First-principles data

r2SCAN meta-GGA gives AgCoO2 [R-3m] (+1.5% uniaxial strain along [0001], other dimensions held) a lowest optical phonon at the zone centre (negative if imaginary) of 87.45 cm⁻¹.
Experimentally, LiBF4 (orthorhombic) has a density of 1.967 g/cm³. GGA-PBEsol gives LiBF4 [P-43m] a lattice constant a of 3.898 Å, a density of 2.628 g/cm³ and a mean distance to the nearest neighbour of 1.504 Å.
GGA-PBEsol predicts that Pb3V2O7 [I4/mmm] has a density of states within about 0.4 eV of the Fermi level of 0.337 states/eV per atom.
r2SCAN meta-GGA gives Pb2CaMoO6 [Fm-3m] a volume of 14.3 Å³ per atom.
GFN1-xTB (tight binding) gives SnSi4C2Ge3 [Cm] (-2% biaxial strain in the (001) plane) a volume of 17.8 Å³ per atom.
MACE-MPA-0 (machine-learned potential) predicts that TaNbS5 [P21/m] (remark: doubtful: it relaxed to a cell whose proportions differ from the given one's by over 8%) has an energy of formation of -0.67 eV per atom.
GGA-PBEsol gives YInAl2N4 [C2/m] a volume of 10.8 Å³ per atom.
PET-OMat-S (machine-learned potential) predicts that FeZn13 [C2/m] (+1.5% shear strain between [100] and [010]) has an energy relative to the unstrained cell of 0.443 meV/atom and a shear stress of 0.674 GPa.
HSE06@PBE predicts that I2O5 [P2_1/c] (-1.5% biaxial strain in the (010) plane) has a computed band gap of 4.01 eV.
GGA-PBEsol gives a two-dimensional (2D) nanosheet of TaS2 (-0.75% biaxial strain in its plane) (remark: without LO-TO splitting) a top optical phonon of 396 cm⁻¹.
GGA-PBEsol gives FePtPdNi [Pmmm] (-0.75% biaxial strain in the (010) plane) a lattice constant a of 3.592 Å, a lattice constant b of 3.819 Å, a lattice constant c of 3.778 Å, a density of 13.33 g/cm³, a mean distance to the nearest neighbour of 2.607 Å and a shortest distance from Fe to its first shell of neighbours of 2.607 Å.
PET-OMat-S (machine-learned potential) gives Ba2SiVS6 [P-3m1] a lowest optical phonon at the zone centre (negative if imaginary) of -89.14 cm⁻¹.